According to r2SCAN, Ge substituting for C (site 1 of 2) in Hf8C3N4 (C2/m) (1 in 6) has a density of electronic states g(E) within roughly 0.4 eV on either side of the Fermi level of 0.246 states/eV per atom.